Calculated properties

## LaSeS [I4/mmm]
r²SCAN results
shear modulus μ: 38.4 GPa
elastic modulus: 99.0 GPa
Poisson's ratio (μ): 0.29
ρ: 5.71 g/cm³
bulk modulus of elasticity: 77.5 GPa
universal anisotropy index A^U: 0.21

## Tl2PuCl6 [C2/m]
r²SCAN+rVV10 results
magnetisation μ_0M: 0.18 T

## Sr3La2CoFe4O15 [R-3m]
r²SCAN+U results
Sr 4d projected DOS at the Fermi level (states/eV per Sr atom): 0.001
La 5d projected DOS at the Fermi level (states/eV per La atom): 0.001
La 4f projected DOS at the Fermi level (states/eV per La atom): 0.002
Co 3d projected DOS at the Fermi level (states/eV per Co atom): 0.15
Fe 3d projected DOS at the Fermi level (states/eV per Fe atom): 0.11
O 2p projected DOS at the Fermi level (states/eV per O atom): 0.11

## calcium indium tantalum oxide Ca2InTaO6 [P21/c]
r²SCAN results
abs(C_Q) for In: 38.0 MHz
highest zero-field quadrupole resonance frequency of the In nuclei: 5.83 MHz
electric field gradient V_zz at Ta: 4.35 ×10²¹ V/m²
EFG asymmetry parameter η at the Ta site: 0.94
abs(C_Q) for Ta: 333 MHz
highest zero-field quadrupole resonance frequency of the Ta nuclei: 64.7 MHz

## O8P2PuRb3 [C2/m]
r²SCAN shifted to the HSE06 gap results
long-wavelength limit of the optical refractive index n_∞: 1.60
optical permittivity ε_opt: 2.57
589 nm refractive index: 1.62
double refraction at long wavelengths: 0.016
refractive-index anisotropy at 589 nm: 0.018
V_d: 69

## copper magnesium oxide Cu2MgO4 [I41/a]
r²SCAN results
n-type DOS effective mass: 2.3 mₑ
N_c at 300 K: 8.5e+19 cm^-3
energy of the next conduction band above the lowest one: 0.80 eV
hole effective mass m_p*: 5.1 mₑ
density-of-states mass m_d* for holes: 11 mₑ
valence-band effective DOS at 300 K: 9.4e+20 cm^-3

## Sm-type Li
r²SCAN results
shortest Li–Li distance: 3.09 Å

## C16H18N2S2 [P21/c]
r²SCAN+rVV10 results
shortest C–H bond length: 1.08 Å
shortest C–N bond length: 1.28 Å
shortest C–C distance: 1.37 Å
shortest C–S bond length: 1.71 Å

## yttrium bismuth oxide Y2Bi2O7 [Cm]
HSE results
theoretical electronic band gap: 2.8 eV

## NbCrPt2 intermetallic [P4/mmm]
r²SCAN + spin-orbit coupling results
MAE density: -3.35 MJ/m³
magnetocrystalline anisotropy (MCA): -1.3 meV per magnetic atom
spin magnetization: 0.38 T

## Sr2Ni2Au intermetallic [Immm]
r²SCAN results
ρ: 7.49 g/cm³

## barium calcium rhodium oxide Ba3CaRhO6 [R-3c]
r²SCAN shifted to the HSE06 gap results
theoretical offset of the absorption onset above the band gap: 0.14 eV
lowest photon energy with direct absorption coefficient α_dir ≥ 10 μm⁻¹: 1.75 eV
direct optical absorption coefficient α at λ = 589 nm: 1.2 per μm
limiting efficiency of a 0.5-micrometre-thick solar cell based on the direct absorption spectrum: 18.4 %